Q: What does OFR2 give for Au at the Pd position in SrPd4Al8 (C2/m, No. 12) (on 1 of 8 sublattice sites) (remark: doubtful: it includes the strain energy of another functional's geometry)?
A: The energy of substitution is 0.86 eV.

Task: estimate the optB88-vdW result for LaTiIr2Ga(1 0 0) surface (I-4m2, No. 119) (film 6.1 angstroms in thickness).
Answer: mean density of states in a window of roughly ±0.2 eV centred on E_F 0.675 states/eV per atom

Q: What does DFT (r2SCAN) give for Cd2In2O5(11-20) surface (R3m, No. 160) (film 7.1 angstroms in thickness)?
A: The CBM depth below vacuum is 4.92 eV.

Task: estimate the GAM result for Br at the Te position (7-fold site) in CuAu2Te4 (C2/m, No. 12) (on 1 of 16 sublattice sites).
Answer: mean density of states in a window of roughly ±0.4 eV centred on E_F 0.491 states/eV per atom

Task: estimate the DFT (r2SCAN) result for a neutral Ni antisite on the Pt site in Hf3Pt2NiAl3 (P31m, No. 157) (27-atom supercell).
Answer: mean density of states in a window of roughly ±0.4 eV centred on E_F 0.336 states/eV per atom

Task: estimate the MS-B86bl result for the (010) surface of Sr2Ag2In (C2/c) (12.2 Å film).
Answer: workfunction 2.75 eV

Task: estimate the MACE-MPA-0 (machine-learned potential) result for CoPdSi4 (R-3m, No. 166).
Answer: polycrystalline shear modulus in the Voigt-Reuss-Hill approximation 48.01 GPa, VRH-averaged elastic modulus E 131.7 GPa, elastic constant C11 223.7 GPa, elastic constant C12 128.0 GPa, elastic constant C13 148.9 GPa and elastic constant C33 244.2 GPa

Task: estimate the HISS result for Ir substituting for Pt in Pt2Al (Fm-3m) (1 in 16).
Answer: mean density of states in a window of roughly ±0.4 eV centred on E_F 0.258 states/eV per atom

Q: What does DFT (r2SCAN) give for ordered TaW0.5Mo0.5P2 (P-6m2, No. 187)?
A: The mean density of states in a window of roughly ±0.2 eV centred on E_F is 0.445 states/eV per atom.

Task: estimate the hybrid DFT (HSE06) result for PtCd2Ag2 (Cm).
Answer: formation energy from the elements -0.20 eV atom⁻¹

Task: estimate the PET-OMat-S (machine-learned potential) result for Sc3Rh(1 0 0) surface (Pnma, No. 62) (film 9.8 angstroms in thickness).
Answer: surface energy 1.25 J m⁻²

Q: What does DFT (r2SCAN) give for RbAg3Se2(1 0 0) surface (C2/m, No. 12) (film 15.0 angstroms in thickness)?
A: The CBM depth below vacuum is 3.76 eV.

Task: estimate the DFT-PBEsol result for Rb2NaIrBr6 (P-3m1).
Answer: bulk modulus B 9 GPa

Q: What does HISS give for Ag5Al3 (R3m, No. 160)?
A: The calculated energy gap is 0.00 eV.

Task: estimate the DFT-PBEsol result for Sc2Se2Te (Immm).
Answer: formation energy from the elements -1.53 eV atom⁻¹

Q: What does HSE12s give for TiTa5Ni2 (P-4m2, No. 115)?
A: The calculated energy gap is 0.00 eV.

Task: estimate the DFT (r2SCAN) result for a neutral missing B atom (site 1 of 2) in CaAlB3O7 (Cmme, No. 67) (48-atom supercell).
Answer: calculated largest spacing between adjacent energy levels near the Fermi level 4.731 eV and calculated energy gap between occupied and unoccupied states 0.881 eV

Q: What does DD-r2SCANH give for W at the Ta position in SbTaO4 (Pnna, No. 52) (on 1 of 8 sublattice sites)?
A: The calculated largest spacing between adjacent energy levels near the Fermi level is 2.060 eV, the calculated energy gap between occupied and unoccupied states is 1.752 eV, the net spin magnetization integrated over the cell is 1 μB and the maximum local spin moment is 0.476 μB.
When undoped SbTaO4 (phase not stated) is measured, the band gap is 3.7 eV (powder).

Task: estimate the DFT-PBEsol result for Ge substituting for Si in Pt3Si (Pnma) (1 in 8).
Answer: mean density of states in a window of roughly ±0.4 eV centred on E_F 0.301 states/eV per atom

Task: estimate the WC result for ZnGePAs(0 1 0) surface (Cc, No. 9) (film 11.8 angstroms in thickness).
Answer: ionisation energy 5.14 eV

Task: estimate the DFT (r2SCAN) result for ordered Mg0.25Cd0.25Zn0.5Te (Amm2, No. 38).
Answer: calculated largest spacing between adjacent energy levels near the Fermi level 1.671 eV and calculated energy gap between occupied and unoccupied states 1.671 eV

Task: estimate the hybrid DFT (HSE06) result for CsCN5O2 (Cc, No. 9).
Answer: volume per atom 17.8 Å³ per atom

Task: estimate the hybrid DFT (HSE06) result for Sc4Pt3Ga (R-3m).
Answer: calculated energy gap 0.00 eV

Task: estimate the rVV10 result for ordered Hf0.5Ti0.5Se1.5Te0.5 (P21/m, No. 11) (remark: doubtful: the average over energy may be far from the value at the Fermi level itself, and can even change the other way).
Answer: mean density of states in a window of roughly ±0.4 eV centred on E_F 0.415 states/eV per atom

Q: What does hybrid DFT (HSE06) give for LaSeCl(1 0 0) surface (Pnma, No. 62) (film 15.0 angstroms in thickness)?
A: The surface energy is 0.66 J m⁻².

Task: estimate the hybrid DFT (HSE06) result for a slab model of the (100) surface of Pt4In (approx. thickness: 9 Å, orientation: {310} (parent cubic basis), substitution: Ni for outermost Pt).
Answer: calculated energy gap 0.00 eV

Task: estimate the hybrid DFT (HSE06) result for a neutral Sb antisite on the P site (site 6 of 6) in In6AlP6Sb (R3m, No. 160) (42-atom supercell).
Answer: calculated energy gap between occupied and unoccupied states 0.052 eV

Task: estimate the hybrid DFT (HSE06) result for Ca2AgPdZn (C2/c, No. 15).
Answer: mean density of states in a window of roughly ±0.4 eV centred on E_F 0.411 states/eV per atom and energy relative to the composition-weighted average of Ca2Pd2Zn and Ca2Ag2Zn in their Immm forms 12.04 meV atom⁻¹

Q: What does DFT-PBEsol give for BaPtGe3 (Fmm2)?
A: The mean density of states in a window of roughly ±0.4 eV centred on E_F is 0.328 states/eV per atom.

Q: What does HSEsol give for HoAu2In (Fm-3m)?
A: The calculated energy gap is 0.00 eV.

Q: What does DFT-PBEsol give for SrTeF6 (C2/m, No. 12)?
A: The formation energy from the elements is -2.78 eV atom⁻¹.

Task: estimate the DFT (r2SCAN) result for a neutral missing Mg atom (site 1 of 3) in Mg5Rh4In (P4/mmm, No. 123) (40-atom supercell).
Answer: mean density of states in a window of roughly ±0.4 eV centred on E_F 0.574 states/eV per atom